triply O-backbonded Ge dangling bond near the interface of nitrogen-incorporated GeO2 on Ge(001), 5.1 Å into the amorphous GeO2 from interface 1, total charge 0, reaction: Ge• + HF → Ge-F + H; r²SCAN+rVV10 (remark: one path at one site in one model; not checked against measurements); ΔE_rxn (separated reactants → separated products) 0.54 eV